Calculated properties

Q: What does harmonic transition-state theory on optB88-vdW//rev-vdW-DF2 give for the reaction Ti(CH3CH(CH3)O)4* → Ti(CH3CH(CH3)O)3* + CH3CH(CH3)O* on Si-terminated C54-TiSi2(111) precovered with 17.6 Ti per nm² (1.82 nm² cell) (remark: the same calculation in rev-vdW-DF2 missed its lab check on clean surfaces' barriers; only an estimate, as no saddle converged; may be too fast, as any rise to the separated fragments isn't counted)?
A: The log10 of the fraction of gas-phase collisions with the surface that lead to reaction at 300 °C is 0.0.

Task: estimate the LAK on r²SCAN geometries result for an O atom (neighbours Ga at 1.80 Å (which has 3 O), Ga at 1.83 Å (4 O), Zn at 2.00 Å (4 O); 2.49 Å from the defect) at an O vacancy (charge +1; the missing O was bonded to 3 Ga; nearest metals Ga at 1.8 Å, Ga at 2.0 Å, Ga at 2.4 Å, Ga at 2.8 Å and Zn at 3.4 Å) in amorphous InGaZnO4 (cooled at 3 K/ps) (remark: a learned potential made the glass; this form is never the stable one in HSE06).
Answer: s-like net spin within the atom's PAW radius 0.005 electrons and l = 1 projected spin population in the atom's PAW augmentation sphere 0.068 electrons

Q: What does r²SCAN + spin-orbit coupling give for CrB-type SrGe (Cmcm) (r2SCAN structure, axes c < a < b)?
A: The ρλ along the a axis at constant λ is 42.6 ×10⁻¹⁶ Ω m², the resistivity–mean free path product for transport along b, constant-λ approximation is 93.9 ×10⁻¹⁶ Ω m², the resistivity–mean free path product for transport along c, constant-λ approximation is 26.0 ×10⁻¹⁶ Ω m² and the ρλ (constant λ, from direction-averaged σ) is 41.3 ×10⁻¹⁶ Ω m².

Task: estimate the DFT-r2SCAN result for Al(i) in ceria (CeO2) (Fm-3m) (remark: a lower state may be missing).
Answer: N_unpaired (q = +3) 0.0 and N_unpaired (q = +2) 1

Q: What does r²SCAN+rVV10 give for a 3-atom Ru cluster on Ru(0001), with a quarter layer of O in hcp hollows (2×2) (minimum-energy geometry found, adsorbate–surface reaction allowed) (remark: this method missed its lab check; it reacts with the surface, and a lower structure may well be missing; the slab's magnetism may be an artefact)?
A: The energy gain per atom on clustering of isolated adatoms (positive if clustering is favourable) is 1.23 eV, the formation energy per metal atom (reference: bulk metal) is 1.18 eV and the average binding energy per atom of the supported cluster, free-atom reference (positive = bound) is 5.49 eV.

Task: estimate the PBEsol + Boltzmann transport result for Ag2InMg (Fm-3m) (remark: the same calculation in r2SCAN missed its lab check; the lattice has imaginary phonons at 295 K in one or more functionals).
Answer: λ_mfp at 295 K, from ρλ/ρe-ph 18.7 nm and current-weighted mean electron scattering length λ_mfp at 295 K 21.7 nm

Task: estimate the ωB97M-V//ωB97X-D3(BJ) result for gaseous MgCp(NCO) (name: (cyclopentadienyl)(isocyanato)magnesium).
Answer: positive-ion energy change on relaxing from the neutral's geometry -0.37 eV

Q: What does transition-state theory with Eckart tunneling on ωB97M-V//ωB97X-D3(BJ) give for the gas-phase reaction HfCp2Cl2 + SiF(OH)(OSiH3)2 → Hf(OSiF(OSiH3)2)CpCl2 + CpH (second reactant: a molecular model of a silanol beside a fluoride; surface modeled: silica) (remark: not checked against measurements)?
A: The log10 per-collision reaction probability (HPL, 100 °C) is -14.0, the log10 per-collision reaction probability (HPL, 200 °C) is -12.8, the log10 per-collision reaction probability (HPL, 300 °C) is -12.0 and the log10 per-collision reaction probability (HPL, 400 °C) is -11.4.